Simulation summary

formula; space group; case; method; result
BaInAs; Pnma, #62; -; SevenNet-0 (machine-learned potential); formation enthalpy -0.86 eV atom⁻¹
MgCd7Se4Te4; P3m1, #156; neutral Se antisite on the Te site (Se_Te) (site 1 of 4), cell size N_atoms = 48; r2SCAN; "average outward displacement of the defect's nearest neighbors -0.139 Å; largest displacement magnitude among host-lattice atoms 0.164 Å"